Computed values

compound  system  functional  remark  E_th (thermochemical, 0 K) [eV]
the gas-phase dissociative ionization e⁻ + AlO(OH) → Al(OH) + O⁺ + 2 e⁻  -  B2GP-PLYP-D3(BJ)//ωB97X-D3(BJ)  not checked against measurements  18.04
gas-phase electron–MnBr(CO) collision process yielding the Mn(CO)⁺ fragment ion, a neutral Br atom and 2 free electrons  -  r2SCAN-D4//ωB97X-D3(BJ)  not checked against measurements  10.89
gas-phase electron–NbO2F collision process yielding the NbOF⁺ fragment ion, a neutral O atom and 2 free electrons  -  CCSD(T)//ωB97X-D3(BJ)  not checked against measurements; some of this molecule's thresholds have a large triples correction  14.89
gas-phase dissociative electron attachment e⁻ + acnac → CH3NCCHC(O)CH3⁻ + CH3  parent molecule: the neutral radical of the 4-methylamino-3-penten-2-onato ligand  ωB97M-V//ωB97X-D3(BJ)  not checked against measurements  1.35